Calculated properties

Q: What does r2SCAN+D3(BJ)-ATM give for a Cu8Al(110) slab in I4/mmm, No. 139 (t_film = 10.8 Å)?
A: The surface energy γ is 2.05 J m⁻².

Q: What does PET-OMat-S (machine-learned potential) give for a HfNi3Zn2(10-10) slab in P-3m1, No. 164 (t_film = 3.6 Å)?
A: The surface energy γ is 1.71 J m⁻².

Q: What does LDA give for an Y8Zn2In(110) slab in C2/m, No. 12 (t_film = 14.4 Å) (remark: doubtful: it includes the strain energy of another functional's geometry)?
A: The surface energy γ is 1.37 J m⁻².

Q: What does LDA give for an InAl4As4Sb(11-20) slab in R3m, No. 160 (t_film = 6.2 Å) (remark: doubtful: it includes the strain energy of another functional's geometry)?
A: The surface energy γ is 0.81 J m⁻².

Task: estimate the PBEsol+D3(BJ) result for the (10-11) surface of Au3Sb2 in P-3m1 (9.5 Å film) (remark: doubtful: it includes the strain energy of another functional's geometry).
Answer: surface energy γ 1.04 J m⁻²

Q: What does GAM give for a Sc4SiTe3(100) slab in I4/mmm, No. 139 (t_film = 11.4 Å) (remark: doubtful: it includes the strain energy of another functional's geometry)?
A: The surface energy γ is 0.19 J m⁻².

Task: estimate the LDA result for a WRh4Pt4(110) slab in I4/mmm, No. 139 (t_film = 11.5 Å) (remark: doubtful: it includes the strain energy of another functional's geometry).
Answer: surface energy γ 2.76 J m⁻²

Task: estimate the HSE06 result for a FrLuS2(11-20) slab in P63/mmc, No. 194 (t_film = 7.9 Å).
Answer: surface energy γ 0.43 J m⁻²

Q: What does PBEsol give for a KCd2Zn2As3(11-20) slab in R-3m, No. 166 (t_film = 8.4 Å)?
A: The surface energy γ is 0.45 J m⁻².

Q: What does SOGGA give for the (010) surface of HfTaNiSi2 in C2/m (3.8 Å film) (remark: doubtful: it includes the strain energy of another functional's geometry)?
A: The surface energy γ is 2.70 J m⁻².

Q: What does optPBE-vdW give for the (101) surface of Ba3Cu2O6 in I4/mmm (3.8 Å film) (remark: doubtful: it includes the strain energy of another functional's geometry)?
A: The surface energy γ is 0.81 J m⁻².

Task: estimate the Stillinger-Weber (force field) result for a HgZn2S3(010) slab in Fdd2, No. 43 (t_film = 11.7 Å).
Answer: surface energy γ 0.92 J m⁻²

Q: What does HSE06 give for a Mg2ScSn3(010) slab in Cmmm, No. 65 (t_film = 14.3 Å) (remark: doubtful: it includes the strain energy of another functional's geometry)?
A: The surface energy γ is 0.47 J m⁻².

Q: What does PBEsol give for a Cs2PdAuO4(010) slab in Amm2, No. 38 (t_film = 13.0 Å)?
A: The surface energy γ is 0.16 J m⁻².

Task: estimate the HSE06 result for a tetragonal HfO2(101) slab (t_film = 5.8 Å).
Answer: surface energy γ 1.15 J m⁻²

Q: What does LDA give for a Pb2CdSnTe4(110) slab in P4mm, No. 99 (t_film = 9.5 Å) (remark: doubtful: it includes the strain energy of another functional's geometry)?
A: The surface energy γ is 0.30 J m⁻².